{"formula": "Zn5PtLa6", "sg": "No. 65", "xc": "DFT-r2SCAN", "length of lattice vector a [angstrom]": 5.282, "unit-cell edge length b [angstrom]": 15.87, "unit-cell parameter c [angstrom]": 7.462, "crystal density [g/cm³]": 7.195, "average nearest-neighbour interatomic distance [angstrom]": 3.169, "shortest interatomic distance [angstrom]": 3.142}
{"formula": "Ga2Se5", "sg": "No. 87", "case": "Sn atom occupying a Ga lattice site, 1 in 8", "xc": "DFT-PBEsol", "remark": "doubtful: the moment doesn't fit the electron count, so bands are partly filled on this k-mesh", "net magnetic moment of the simulation cell (spin only) [μ_B]": 0.546, "largest on-site spin moment [μ_B]": 0.073}
{"formula": "Pt8PdAl2", "sg": "C2/m", "case": "(001) surface, 11.9 Å film", "xc": "TM", "remark": "doubtful: it includes the strain energy of another functional's geometry", "specific surface energy [J/m^2]": 2.37}
{"formula": "lapieite (NiCuSbS3)", "case": "(010) facet, 11.1 Å film", "xc": "SOGGA", "remark": "doubtful: it includes the strain energy of another functional's geometry", "specific surface energy [J/m^2]": 0.72}
{"formula": "ordered W0.75Mo0.25Ge0.5Si1.5", "sg": "No. 6", "case": "neutral Si-site vacancy (next to 4 Ge, 1 Mo, 1 Si and 4 W), 24-atom cell, from the pure elements", "xc": "rev-vdW-DF2", "remark": "doubtful: it includes the strain energy of another functional's geometry", "formation energy [eV]": 1.95}
{"formula": "A15 Cr", "case": "Na at a substitutional site (12-fold site), 1 in 32", "xc": "DFT-HSE06", "ΔE_sub [eV]": 5.89}
{"formula": "AgMg3Sr4(110)", "sg": "No. 123", "case": "14.3 Å film", "xc": "DFT-HSE06", "remark": "doubtful: it includes the strain energy of another functional's geometry", "specific surface energy [J/m^2]": 0.50}
{"formula": "Al2Fe8Si(100)", "sg": "No. 12", "case": "5.0 Å film", "xc": "DFT-r2SCAN", "magnetic moment per atom [μ_B/atom]": 1.92}